formula	system	theory	remark	result
SiO2 on Si0.5Ge0.5(001) strained to Si	interstitial H (charge +1; 8.3 Å into the Si0.5Ge0.5 from the interface; nearest its centre are H at 0.0 Å, Si at 1.6 Å and Ge at 1.7 Å) in a stack	PBEsol on HSE06 geometries	atoms' shifts narrowly missed their lab check; one small model of the interface; the alloy is an ordered stand-in	initial-state Ge 2p binding-energy shift caused by the defect (one atom 4.2 Å from the defect's centre) 0.26 eV
SiO₂ on Si₀.₇₅Ge₀.₂₅(001) biaxially strained to the Si lattice constant	Si vacancy (charge 0; 8.9 Å into the Si0.75Ge0.25 from the interface; nearest its centre are Ge at 2.0 Å, Si at 2.0 Å and Si at 2.0 Å) in a stack	PBEsol on HSE06 geometries	atoms' shifts narrowly missed their lab check; one small model of the interface; the alloy is an ordered stand-in	initial-state Ge 2p binding-energy shift caused by the defect (one atom 3.6 Å from the defect's centre, the higher in value of 2 sorts there) 0.08 eV; initial-state Si 2p binding-energy shift caused by the defect (mean over 2 atoms 3.8 Å from the defect's centre, the 3rd highest in value of 3 sorts there) -0.17 eV; initial-state Si 2p binding-energy shift caused by the defect (mean over 3 atoms 3.8 Å from the defect's centre, the 2nd highest in value of 3 sorts there) -0.08 eV; initial-state Si 2p binding-energy shift caused by the defect (one atom 3.8 Å from the defect's centre, the highest in value of 3 sorts there) 0.00 eV; initial-state Si 2p binding-energy shift caused by the defect (mean over 2 atoms 3.9 Å from the defect's centre) -0.05 eV; initial-state Si 2p binding-energy shift caused by the defect (one atom 4.4 Å from the defect's centre) -0.05 eV